{"compound": "Ba2Au3Si", "space_group": "Pmm2", "method": "PET-MAD-S 1.6 (machine-learned potential)", "average volume per atom [Å³ per atom]": 27.9}